When NbRuCa₂O₆ in P4/mmm (under 1.5 GPa pressure) is calculated with PBEsol, the lattice constant a is 5.531 angstrom, the cell length c is 3.907 angstrom, the mass per unit volume is 5.143 g/cc, the mean NN distance is 2.107 angstrom and the mean distance d_avg of the 12 nearest atoms from the Ca site is 2.764 angstrom. When TiZrSrBaO₆ in F-43m is calculated with r2SCAN, the lattice constant a is 8.122 angstrom, the mass per unit volume is 5.703 g/cc and the mean NN distance is 2.163 angstrom.